First-principles data

Pt4Ag2InGa in P4/mmm, +1% biaxial strain in the (001) plane
functional: r2SCAN
cell volume per atom: 16 Å³ per atom

Ru8Al in I4/mmm
functional: PBEsol
E_form: 0.3 eV atom⁻¹

IrPtNi3Al5 in P4mm, -1.2% equibiaxial strain in (001)
functional: r2SCAN
electronic density of states near the Fermi level (within about 0.2 eV): 0.327 states/eV per atom
E_strain: 2.059 meV/atom
mean biaxial stress (tension positive): -1.867 GPa

Rb2AsSnH in P21/m
functional: HSE06
calculated direct gap E_g,dir: 1.056 eV

1T-niobium diselenide, uniaxial strain ε = +2.4% along [1-100]
functional: optB88-vdW
electronic density of states near the Fermi level (within about 0.2 eV): 0.654 states/eV per atom
mean carrier speed at the Fermi energy: 4.141 10⁵ m/s

BaZrAs2 in P63/mmc
functional: PBEsol
electronic density of states near the Fermi level (within about 0.2 eV): 0.207 states/eV per atom

Y2Ni2O7 in Fd-3m
functional: r2SCAN
modulus of rigidity (Hill average): 116.2 GPa
modulus of elasticity (Hill average): 293.9 GPa
elastic tensor component C11: 343.9 GPa
elastic tensor component C12: 139.3 GPa
elastic tensor component C44: 126.6 GPa

FeV2TeSe5 in Cm
functional: r2SCAN+rVV10
remark: doubtful: it includes the strain energy of another functional's geometry
E_form: -0.5 eV atom⁻¹

CoCuO4 in I41md, 4 GPa
functional: MS0
remark: doubtful: the run may have ended in a false, metastable or unconverged electronic or spin state
magnetic moment per atom: 0.4 Bohr magnetons per atom

In2GaAlN4 in Imm2, -1% biaxial strain in the (001) plane
functional: r2SCAN
conduction-band effective mass: 0.15 mₑ

ScTi3Bi2P2 in P3m1
functional: HSE12s
electronic density of states near the Fermi level (within about 0.2 eV): 0.488 states/eV per atom

Sr3Ta2O8 in R-3m, uniaxial strain ε = -1% along [1-100]
functional: PBEsol
remark: doubtful: the cells may differ in a second way, such as a distortion that only some of them made, so their differences needn't come from the stated change
conduction-band effective mass: 0.43 mₑ